DFT results

## La5Y3O8H8 in P-4m2, tetragonal
PBE0@PBE results
theoretical electronic band gap: 4.27 eV

## (100)-oriented Cu2ZnPbS4 surface in I-4, tetragonal, 8.3 Å film
PBE results
theoretical electronic band gap: 0.00 eV

## (111)-oriented L12 Pd3Sn surface, 6.9 Å film
HSE06 results
theoretical electronic band gap: 0.00 eV

## (010)-oriented CuZnS2 surface in Pmc2_1, orthorhombic, 6.5 Å film
PBE results
theoretical electronic band gap: 0.00 eV